Simulation summary

Calculations on the (110) surface of cubic HfPtNiIn (space group F-43m, No. 216) (11.3 Å slab) with PBEsol yield an E_surf of 1.6 J/m^2.
With rMS-RPBEl, we obtain for the Bi_{Mg} defect in tetragonal Mg2AgInS4 (space group I-42m, No. 121) (substitution level 1/10) (remark: doubtful: the moment doesn't fit the electron count, so bands are partly filled on this k-mesh) a total magnetic moment per cell of 0.747 μB and a highest spin moment of any atom of 0.197 μB.
Calculations on rhombohedral Li2BaCd2Ge2 (space group R-3m, No. 166) with r2SCAN yield a D(E) averaged from about 0.4 eV below to about 0.4 eV above EF of 0.209 states/eV per atom.
With HSE06, we obtain for the (11-20) surface of rhombohedral CoOsF6 (space group R-3, No. 148) (7.8 Å slab) an ionisation energy of 8.0 eV.
With LAK, we obtain for the (010) surface of In3AlN3P (space group Cm) (7.1 Å film) a conduction band minimum below the vacuum level of 3.9 eV.
With MACE-MPA-0+D3(BJ) (machine-learned potential), we obtain for monoclinic Bi5SbS2Te7 (space group Cm, No. 8) an average volume per atom of 32 Å³ per atom.
Calculations on orthorhombic Mg2InAsN4 (space group Pmn21, No. 31) with HSE06+BSE yield a refractive index at λ = 589 nm from the Bethe–Salpeter equation of 2.407.
Calculations on monoclinic Ta2PdS6 (space group C2/m, No. 12) with rVV10 yield a D(E) averaged from about 0.4 eV below to about 0.4 eV above EF of 0.131 states/eV per atom.